First-principles data

| Crystal | Space group | Case | Theory | Remark | Substitution energy [eV] |
|---|---|---|---|---|---|
| Nb2WReSe8 | #25 | In-for-Re substitution, 1 in every 4 substituted | HSE06+D3(BJ) | doubtful: the cell isn't fully relaxed | 0.53 |
| Y2Sc3AlN6 | #5 | Ga-for-Sc substitution (site 2 of 3), 1 in every 9 substituted | HSE06 | - | 4.02 |
| Hf2PdAu3 | #99 | Zr-for-Hf substitution (next to 9 Au and 1 Pd), 1 in every 8 substituted | HSE06 | - | -0.02 |
| L12 PdCu3 | #221 | Ta-for-Pd substitution, 1 in every 8 substituted | r2SCAN+rVV10 | - | 1.40 |
| CaF2-type cobalt disilicide | - | Re-for-Si substitution, 1 in every 16 substituted | PBEsol | - | 0.97 |
| HfTi9Ge6 | #149 | Al-for-Ge substitution, 1 in every 12 substituted | r2SCAN | - | 1.07 |
| YSc2ZrSb2 | #107 | W-for-Zr substitution, 1 in every 5 substituted | r2SCAN+SOC | - | 3.33 |
| Hf2Ir2Co2InGa | #115 | Pb-for-In substitution, 1 in every 4 substituted | r2SCAN | - | 1.17 |
| As2Se3 | - | S substituting for Se (3-fold site) in a sheet, 1 in 27 | r2SCAN | - | 0.09 |
| ilmenite-type LiNbO3 | R-3 | Si substituting for O, 1 in 24 | rSCAN | doubtful: it includes the strain energy of another functional's geometry | 7.07 |
| pentaniobium trisilicide | #69 | Sr-for-Nb substitution (site 1 of 3), 1 in every 20 substituted | SevenNet-0 (machine-learned potential) | - | 4.13 |
| gamma-tellurium dioxide | - | As-for-O substitution (next to 1 Te), 1 in every 16 substituted | HSE06 | - | 3.98 |
| Hf3Zr5N8 | R-3m | Bi substituting for Zr (site 3 of 3), 1 in 10 | PBEsol | - | 7.41 |
| diplatinum silicide | #139 | Re-for-Si substitution, 1 in every 8 substituted | PBEsol | - | 4.75 |
| rocksaline MgMoN2 | - | Te-for-Mg substitution, 1 in every 8 substituted | HSE06 | doubtful: it includes the strain energy of another functional's geometry | 10.23 |
| Ba8Pd3Cu | #166 | Li-for-Pd substitution, 1 in every 6 substituted | r2SCAN | - | 2.08 |
| MgCd2HgS4 | #121 | Cu-for-Mg substitution, 1 in every 4 substituted | r2SCAN | - | 3.32 |
| trirutile-type magnesium tantalate | - | Zr-for-Ta substitution, 1 in every 8 substituted | PET-OMat-S (machine-learned potential) | - | 0.62 |
| Ti4N3 | #65 | Sn-for-Ti substitution (5-fold site), 1 in every 16 substituted | PBEsol | - | 5.85 |
| NaCoNi2O6 | #12 | N-for-O substitution (site 1 of 2), 1 in every 30 substituted | HSE06 | - | 3.88 |
| Cu2ZnSiS2Te2 | C2 | As substituting for S, 1 in 8 | r2SCAN | doubtful | 1.28 |
| ScPt2Sn | #194 | Zn-for-Sn substitution, 1 in every 8 substituted | PET-OMAD-S (machine-learned potential) | - | 0.40 |
| BaSrAg2P2 | #164 | Te-for-P substitution, 1 in every 8 substituted | PBEsol+D3 | doubtful: it includes the strain energy of another functional's geometry | 0.11 |
| CsKCl2F2 | #107 | Rb-for-Cs substitution, 1 in every 5 substituted | r2SCAN+D3(BJ)-ATM | - | -0.07 |